DFT results

TaV2CN2 [Amm2], -1.6% biaxial strain in the (001) plane by PET-OMAD-S (machine-learned potential) → volume 9.1 Å^3/atom